When SiH2Cl2 on (010)-oriented ScSi with a mixed Sc/Si terminating layer (crystal axes chosen so that c < a < b) is calculated with r2SCAN+rVV10//rev-vdW-DF2 (remark: the same calculation in rev-vdW-DF2 missed its lab check on binding energies; some starts fell apart, so it may be short-lived), the adsorption free energy in the harmonic approximation at 200 °C and 10 Pa is -1.21 eV, the adsorption free energy in the harmonic approximation at 300 °C and 10 Pa is -0.97 eV and the adsorption free energy in the harmonic approximation at 400 °C and 10 Pa is -0.74 eV.

When MoF4 adsorbed on Mo/Si-terminated tetragonal MoSi2(110) is calculated with optB88-vdW//rev-vdW-DF2 (remark: the same calculation in rev-vdW-DF2 missed its lab check on binding energies), the adsorption free energy in the harmonic approximation at 200 °C and 10 Pa is -2.55 eV, the adsorption free energy in the harmonic approximation at 300 °C and 10 Pa is -2.25 eV and the adsorption free energy in the harmonic approximation at 400 °C and 10 Pa is -1.95 eV.

When MoOBr surface species on a Mo3Si(110) slab with silicon termination is calculated with rev-vdW-DF2 (remark: this method missed its lab check on binding energies), the adsorption free energy in the harmonic approximation at 200 °C and 10 Pa is -3.80 eV, the adsorption free energy in the harmonic approximation at 300 °C and 10 Pa is -3.50 eV and the adsorption free energy in the harmonic approximation at 400 °C and 10 Pa is -3.21 eV.

When cyclo[C(CHCH2)CHCHCHCHCH] adsorbed on Ru(10-11) is calculated with RPBE//rev-vdW-DF2 (remark: the same calculation in rev-vdW-DF2 missed its lab check on binding energies), the adsorption free energy in the harmonic approximation at 200 °C and 10 Pa is -0.25 eV, the adsorption free energy in the harmonic approximation at 300 °C and 10 Pa is 0.07 eV and the adsorption free energy in the harmonic approximation at 400 °C and 10 Pa is 0.38 eV.

When AlCpCl2 adsorbed on Al-terminated θ-CuAl2(001) is calculated with rev-vdW-DF2 (remark: this method missed its lab check on binding energies), the adsorption free energy in the harmonic approximation at 200 °C and 10 Pa is -0.48 eV, the adsorption free energy in the harmonic approximation at 300 °C and 10 Pa is -0.23 eV and the adsorption free energy in the harmonic approximation at 400 °C and 10 Pa is 0.03 eV.

When SiBr3I adsorbed on Si-terminated C54-TiSi2(111) is calculated with r2SCAN+rVV10//rev-vdW-DF2 (remark: the same calculation in rev-vdW-DF2 missed its lab check on binding energies), the adsorption free energy in the harmonic approximation at 200 °C and 10 Pa is 0.82 eV, the adsorption free energy in the harmonic approximation at 300 °C and 10 Pa is 1.08 eV and the adsorption free energy in the harmonic approximation at 400 °C and 10 Pa is 1.34 eV.

We ran r2SCAN+rVV10//rev-vdW-DF2 on Al(C2H5)2Cl adsorbed on the Al/Co-terminated CoAl(110) surface (remark: the same calculation in rev-vdW-DF2 missed its lab check on binding energies; the slab's lower magnetic state isn't used) and found that its adsorption free energy in the harmonic approximation at 200 °C and 10 Pa is -0.63 eV, its adsorption free energy in the harmonic approximation at 300 °C and 10 Pa is -0.34 eV and its adsorption free energy in the harmonic approximation at 400 °C and 10 Pa is -0.07 eV.

We ran r2SCAN+rVV10//rev-vdW-DF2 on AlH2(acac)(ads) on Cu(111) (acac: acetylacetonate) (remark: the same calculation in rev-vdW-DF2 missed its lab check on binding energies; some starts fell apart, so it may be short-lived) and found that its adsorption free energy in the harmonic approximation at 200 °C and 10 Pa is -0.57 eV, its adsorption free energy in the harmonic approximation at 300 °C and 10 Pa is -0.29 eV and its adsorption free energy in the harmonic approximation at 400 °C and 10 Pa is -0.02 eV.

When C2H6 surface species on a NbSi2(10-12) slab with silicon termination is calculated with rev-vdW-DF2 (remark: this method missed its lab check on binding energies), the adsorption free energy in the harmonic approximation at 200 °C and 10 Pa is 0.72 eV, the adsorption free energy in the harmonic approximation at 300 °C and 10 Pa is 0.90 eV and the adsorption free energy in the harmonic approximation at 400 °C and 10 Pa is 1.08 eV.

When CH3I adsorbed on the Si/Ti-terminated Ti5Si3(0001) surface is calculated with r2SCAN+rVV10//rev-vdW-DF2 (remark: the same calculation in rev-vdW-DF2 missed its lab check on binding energies; run without spin, with rev-vdW-DF2's change with spin added; the program warned about an electronic state; some starts fell apart, so it may be short-lived), the adsorption free energy in the harmonic approximation at 200 °C and 10 Pa is -0.19 eV, the adsorption free energy in the harmonic approximation at 300 °C and 10 Pa is 0.02 eV and the adsorption free energy in the harmonic approximation at 400 °C and 10 Pa is 0.24 eV.

When single-atom Cl adsorbate on the mixed Co+Si termination of CoSi2(110) is calculated with rev-vdW-DF2 (remark: this method missed its lab check on binding energies), the adsorption free energy in the harmonic approximation at 200 °C and 10 Pa is -2.38 eV, the adsorption free energy in the harmonic approximation at 300 °C and 10 Pa is -2.17 eV and the adsorption free energy in the harmonic approximation at 400 °C and 10 Pa is -1.97 eV.

When single-atom I adsorbate on the mixed Co+Si termination of CoSi(100) is calculated with optB88-vdW//rev-vdW-DF2 (remark: the same calculation in rev-vdW-DF2 missed its lab check on binding energies), the adsorption free energy in the harmonic approximation at 200 °C and 10 Pa is -1.71 eV, the adsorption free energy in the harmonic approximation at 300 °C and 10 Pa is -1.50 eV and the adsorption free energy in the harmonic approximation at 400 °C and 10 Pa is -1.30 eV.

When SiH3I/HfSi(210) (Si termination, lattice parameters b < c < a) is calculated with optB88-vdW//rev-vdW-DF2 (remark: the same calculation in rev-vdW-DF2 missed its lab check on binding energies; some starts fell apart, so it may be short-lived), the adsorption free energy in the harmonic approximation at 200 °C and 10 Pa is -0.63 eV, the adsorption free energy in the harmonic approximation at 300 °C and 10 Pa is -0.37 eV and the adsorption free energy in the harmonic approximation at 400 °C and 10 Pa is -0.11 eV.

When C6H6 adsorbate on Al-terminated γ-TiAl (110) is calculated with r2SCAN+rVV10//rev-vdW-DF2 (remark: the same calculation in rev-vdW-DF2 missed its lab check on binding energies; the slab's lower magnetic state isn't used), the adsorption free energy in the harmonic approximation at 200 °C and 10 Pa is 0.60 eV, the adsorption free energy in the harmonic approximation at 300 °C and 10 Pa is 0.81 eV and the adsorption free energy in the harmonic approximation at 400 °C and 10 Pa is 1.02 eV.

We ran optB88-vdW//rev-vdW-DF2 on CH3F adsorbed on the N/Ti-terminated TiN(100) surface (remark: the same calculation in rev-vdW-DF2 missed its lab check on binding energies) and found that its adsorption free energy in the harmonic approximation at 200 °C and 10 Pa is 0.62 eV, its adsorption free energy in the harmonic approximation at 300 °C and 10 Pa is 0.82 eV and its adsorption free energy in the harmonic approximation at 400 °C and 10 Pa is 1.03 eV.

When SiBr3CH3 on W(110) is calculated with rev-vdW-DF2 (remark: this method missed its lab check on binding energies), the adsorption free energy in the harmonic approximation at 200 °C and 10 Pa is 0.33 eV, the adsorption free energy in the harmonic approximation at 300 °C and 10 Pa is 0.58 eV and the adsorption free energy in the harmonic approximation at 400 °C and 10 Pa is 0.83 eV.